First-principles data

Ti$_{2}$CN in Cmc2$_{1}$, orthorhombic; PBEsol; volume: 10.0 Å³/atom
Cd$_{3}$ZnO$_{4}$ (cadmium zinc oxide) in P$\bar{4}$3m, cubic; r²SCAN+D3(BJ)-ATM; volume: 14.9 Å³/atom
TiAg2In in Fm-3m; r²SCAN; volume: 17.9 Å³/atom
Zn$_{3}$SeTe$_{2}$ in I$\bar{4}$m2, tetragonal; LDA; volume: 25.1 Å³/atom
Ca$_{3}$In$_{6}$Bi$_{2}$Sb (calcium indium bismuth antimonide) in C2/m, monoclinic; LDA; volume: 25.8 Å³/atom
CuSiNS in P6$_{3}$mc, hexagonal; PBEsol; volume: 18.8 Å³/atom
Ti$_{3}$Sn$_{2}$S$_{5}$Se$_{5}$ in P3m1, trigonal, 2 GPa; r²SCAN+D3(BJ); volume: 21.1 Å³/atom
Cu$_{2}$Ga$_{2}$STe$_{3}$ in C2, monoclinic; r²SCAN; volume: 24.9 Å³/atom
LiZn$_{2}$InO$_{4}$ (lithium zinc indium oxide) in I$\bar{4}$2m, tetragonal; MACE-MPA-0 (machine-learned potential); volume: 12.8 Å³/atom
InAl$_{3}$N$_{2}$P$_{2}$ in P3m1, trigonal; r²SCAN; volume: 16.5 Å³/atom
GaAlS$_{2}$Se in Cm, monoclinic; r²SCAN; volume: 23.1 Å³/atom
Zr-Cd-Ga compound ZrCdGa$_{2}$ in P4/mmm, tetragonal; r²SCAN; volume: 18.2 Å³/atom
TaNb$_{4}$N$_{5}$ (tantalum niobium nitride) in P$\bar{6}$m2, hexagonal; HSE06; volume: 10.7 Å³/atom
V$_{2}$CGe in R3m, rhombohedral; rSCAN; volume: 11.7 Å³/atom
Ta-V-Mo compound TaV$_{2}$Mo$_{5}$ in I4/mmm, tetragonal; HSE06; volume: 15.0 Å³/atom
RbSbO$_{2}$ in C2/c, monoclinic; SevenNet-0 (machine-learned potential); volume: 22.4 Å³/atom
Sr$_{2}$Au$_{2}$ZnSi$_{5}$ (strontium gold zinc silicide) in Amm2, orthorhombic; LDA; volume: 18.9 Å³/atom
Hf$_{2}$Ge (hafnium germanide) in I4/mcm, tetragonal; LDA; volume: 18.3 Å³/atom
Na$_{2}$Mg$_{2}$AsSb in P4mm, tetragonal; r²SCAN; volume: 25.1 Å³/atom
Au-Ag-Sn compound AuAg$_{2}$Sn in C2/m, monoclinic; HSE06; volume: 19.0 Å³/atom
NbCo2Cu in Immm; HSE06; volume: 12.1 Å³/atom
Na3WO3F3 in R3; Hartree-Fock; volume: 13.5 Å³/atom
YNiSi (yttrium nickel silicide) in P$\bar{6}$m2, hexagonal; SevenNet-l3i5 (machine-learned potential) (remark: doubtful: it relaxed to a cell whose proportions differ from the given one's by over 8%); volume: 18.2 Å³/atom
Rb$_{2}$Na$_{2}$MgZn$_{3}$As$_{4}$ in Fmm2, orthorhombic; HSE06; volume: 25.6 Å³/atom